When interstitial H in Zn3TeS2 [Cc] is calculated with r2SCAN, against HSE06's band edges, the position of the defect's donor level below E_CBM is 1.12 eV, the energy of the defect's acceptor level (E_VBM = 0) is 1.46 eV, the deepest defect energy level (above the VBM or below the CBM, whichever is closer) is 1.12 eV and the formation energy of H_i⁺ at the VBM is 0.70 eV.
We ran r²SCAN on GeS2 [P-3m1] and found that its magnetization M is 0.00 μB per atom.
We ran r²SCAN on the (11-212) surface of hexagonal SrO [No. 194] (remark: on (1 1 −2 12), C next to Sr, H to O and Sr) and found that its activation barrier E_a for dissociative adsorption of CH₄(g) calculated with the r2SCAN functional is 0.37 eV, its kinetic barrier to dissociation of surface-bound CH₄ with the r2SCAN meta-GGA is 0.57 eV and its E_TS for CH₄ dissociation in r2SCAN is 0.37 eV.
We ran r²SCAN on SrZn2Ga2N4 [P4/m] and found that its ΔH_f is -0.50 eV per atom.
When monoclinic Sc₃TaC₃ [No. 11] is calculated with r2SCAN+rVV10, the cell volume per atom is 13.8 Å³ per atom.
When hexagonal Hf₅Hg₃N₃ [No. 186] is calculated with r²SCAN, the bulk modulus B_0 is 160 GPa.
We ran r²SCAN on the (0001) surface of rhombohedral Hf₃Sn₂C₂ [No. 166] and found that its surface energy γ is 0.12 J/m².
When the (10-14) surface of rhombohedral Ca₂BiTaO₆ [No. 146] is calculated with r²SCAN, the surface energy γ is 0.97 J/m².
We ran r²SCAN on the (100) surface of triclinic Ba₂Zr₆N₉ [No. 2] and found that its workfunction is 2.56 eV.
We ran r2SCAN+U+rVV10 on the (100) surface of Ni₂SiO₄ spinel and found that its ionization potential (semilocal DFT) is 7.42 eV and its electron affinity χ from a semilocal functional is 3.73 eV.
We ran B3LYP on triclinic HgCd₁₁Zn₁₁BeO₂₄ [No. 1] and found that its ΔH_f is -1.36 eV per atom.
We ran r²SCAN on tetragonal Mn₁₂Al₁₄Pb₃ [No. 123] and found that its ΔH_f is -0.24 eV per atom.
We ran r²SCAN on monoclinic CsSr₃Nb₈O₁₆ [No. 11] and found that its average surface energy of the equilibrium crystal shape is 0.73 J/m², its largest {hkl} Wulff area fraction is 66 %, its flatness of the Wulff construction is 3.67, its equilibrium crystal shape (ECS) elongation is 1.02, its equilibrium crystal shape (ECS) sphericity Ψ is 0.67 and its formation energy of a 5-nanometer particle is -2.698 eV per atom.
We ran DD-r2SCANH with spin-orbit coupling on rhombohedral Ga₂O₃ [No. 166] and found that its difference between the lowest direct and fundamental band gaps (E_dir − E_g) in DD-r2SCANH is 0.00 eV.
We ran HSE on orthorhombic WMoTeSe₃ [No. 31] and found that its calculated VBM–CBM gap is 1.07 eV.
When AgF3 [C2/c] is calculated with HSE, the calculated minimum direct band gap is 1.71 eV and the calculated band gap with SOC is 1.72 eV.
When orthorhombic HfCoH₂ [No. 62] is calculated with r²SCAN, the magnetization M is 0.25 μB per atom.
When tetragonal Ni₂PtGa [No. 123] is calculated with GGA-PBEsol, the bulk modulus B_0 is 219 GPa.
We ran r²SCAN on orthorhombic Mg₃TeO₆ [No. 33] and found that its modulus of rigidity is 60 GPa and its Young's modulus E is 157 GPa.
We ran HSE on orthorhombic PoO(TeO₃) [No. 19] and found that its calculated VBM–CBM gap is 3.18 eV.
When the (10-10) surface of trigonal NaY₂Al₇C₇ [No. 164] is calculated with r²SCAN, the surface energy γ is 1.85 J/m².
When the (40-41) surface of Mg24PN15 [R-3] is calculated with r²SCAN, the E_vac − E_VBM is 3.50 eV.
When orthorhombic CrB [No. 62] is calculated with r²SCAN, the modulus of rigidity is 190 GPa and the Young's modulus E is 435 GPa.
We ran r²SCAN on Ni8OSe15 [P1] and found that its ΔH_f is -0.32 eV per atom.
When cubic CoSc₂O₄ [No. 227] (gap: HSE06, wavelength: 589, thickness: 500) is calculated with r2SCAN+U, the calculated Kane parameter E_p for the transition across the lowest direct bandgap is 0.00 eV.
We ran r²SCAN on SrIr2As2 [I4/mmm] and found that its mass density is 10.25 g/cm³, its energy above the lowest-energy combination of other phases is 28 meV atom⁻¹, its cohesive energy of the solid is 5.04 eV per atom and its density of states at the Fermi level is 0.41 per eV per atom.
When Fe2Co3Ga [P-3m1] is calculated with r²SCAN, the bulk modulus B_0 is 207 GPa.
When the (101) surface of MgPtSi [Pnma] is calculated with r²SCAN, the surface energy γ is 1.18 J/m².
We ran r²SCAN on tetragonal Zr₄Fe₃RuGe₄ [No. 111] and found that its maximum local moment m_max is 2.78 Bohr magnetons, its μ_0M_s is 0.48 T, its absolute spin polarisation at the Fermi level is 43 % and its energy of the lowest non-ferromagnetic order relative to the ferromagnetic state is 37 meV per magnetic atom.
When rhombohedral BaTaReO₃(PO₄)₂ [No. 146] is calculated with r²SCAN (remark: the magnetic order is undecided), the magnetization M is 0.12 μB per atom.
When NaLi4CuAs2 [P63mc] is calculated with r²SCAN, the mass density is 3.46 g/cm³ and the cohesive energy of the solid is 2.75 eV per atom.
We ran r²SCAN on cubic Be₂₇PoS₂₆ [No. 216] and found that its high-frequency dielectric constant ε_∞ (r2SCAN) is 5.09.